We ran r²SCAN on Li2O6OsTa in R3 and found that its magnetic moment is 0.0 μB/atom.
We ran r²SCAN on KNbO6Sr3 in R-3c and found that its magnetic moment is 0.0 μB/atom.
We ran r2SCAN+rVV10 on Br6SnTl2 in Fm-3m and found that its magnetic moment is 0.0 μB/atom.
When double perovskite Ba2GdNbO6 in I4/m is calculated with GGA-PBE, the magnetic moment is 0.7 μB/atom.
We ran r2SCAN+U on MgO6Pt3 in Cmmm and found that its magnetic moment is 0.0 μB/atom.
We ran r²SCAN on AgLi2O2 in Immm and found that its magnetic moment is 0.0 μB/atom.
We ran r2SCAN+U+rVV10 on Cl4CoRb in C2/c and found that its magnetic moment is 0.3 μB/atom.
When HfO4Si in P6_422 is calculated with GGA-PBE, the magnetic moment is 0.0 μB/atom.